Computed values

1. (0 1 0)-oriented B4Nb2Sc surface (No. 71), 6.7 Å thick film: PBEsol surface energy 3.97 J/m2
2. (11-20)-oriented BaGa2LaPd2 surface (No. 164), 6.8 Å thick film: PBEsol work function 3.05 eV